HISS predicts that DB_N (Si–N–Si site) in the vicinity of the SiO2-on-Si3N4 interface (a-Si3N4 side of interface 2, d = 3.7 Å) (remark: one site in one model; the glass itself may hold the carrier; the defect moves or rebonds away from this site; the same calculation in HSE06 missed its lab check) has a thermodynamic transition level ε(+2/0) relative to the valence band maximum of amorphous Si3N4 of 0.99 eV.